Simulation summary

HSEsol predicts that Ti₆C₃S₂ (C2/m) has an electronic DOS in a window of about ±0.4 eV centered on the Fermi energy of 0.353 states/eV per atom.
r2SCAN meta-GGA gives Y₃Al₉N₂ (P3̄m1) (keeping the Al₉In₃N₂ lattice) an electronic DOS in a window of about ±0.4 eV centered on the Fermi energy of 0.409 states/eV per atom.
r2SCAN meta-GGA predicts that GaRhIrSc₃ (I4/mmm) has an electronic DOS in a window of about ±0.4 eV centered on the Fermi energy of 0.418 states/eV per atom.
rVV10 gives P2TeSe8 (C2/m) (on the lattice of P2TeS8) (remark: doubtful: it relaxed to a cell whose proportions differ from the given one's by over 8%) an electronic DOS in a window of about ±0.4 eV centered on the Fermi energy of 0.205 states/eV per atom.
rVV10 predicts that In2Sn3S3Te3 (R3m) (on the lattice of In2Ge3S3Te3) has an electronic DOS in a window of about ±0.4 eV centered on the Fermi energy of 0.338 states/eV per atom.
SOGGA predicts that Al₇CoTa₂Ti₂ (Imm2) (-1% (001) biaxial strain) has an electronic DOS in a window of about ±0.4 eV centered on the Fermi energy of 0.586 states/eV per atom, a spin polarization near the Fermi level of -2.13 % and a highest spin moment of any atom of 0.474 μ_B.
GFN1-xTB (tight binding) predicts that TaW3Se8 (Pmm2) (+1.6% biaxial strain in the (010) plane) has an electronic DOS in a window of about ±0.4 eV centered on the Fermi energy of 0.439 states/eV per atom.
DFT (PBEsol) predicts that Fe8GaC4 (I4/m) has an electronic DOS in a window of about ±0.4 eV centered on the Fermi energy of 0.955 states/eV per atom, a spin polarization near the Fermi level of -48.65 % and a highest spin moment of any atom of 1.381 μ_B.